Calculated properties

Formula & Case & Theory & Remark & Shorter active Si-N distance in the transition state [Å] & Longer active Si-N distance in the transition state [Å] & d$_{TS}$(N–Cu), reacting atoms [Å] \\
\hline
bare Cu(111) & reaction [C6H6N]* + Si(NCO)4 → NCO* + [C6H6N]Si(NCO)3 at a full inhibitor layer of aniline (bound by aniline → C6H6N* + ½ H2; 5.4 per nm²), less one molecule per cell,, 1.48 nm² cell & r2SCAN+rVV10 & an inhibitor lifts off the surface, over an unknown barrier; an unconfirmed saddle; its electronic state is in doubt & 1.70 & 2.66 & 5.23 \\